Simulation summary

compound	case	theory	mean Born effective charge of Er [e]	mean Born effective charge of Hf [e]	mean Born effective charge of Zr [e]	mean Born effective charge of O [e]
erbium-doped Hf0.5Zr0.5O2 in the polar Pca2_1 phase, Er on 6.25% of cation sites with compensating V_O on 1.56% of O sites	(111) film, +2% biaxial strain, one Hf15Zr15Er2O63 SQS	r²SCAN+rVV10	3.91	5.22	5.29	-2.63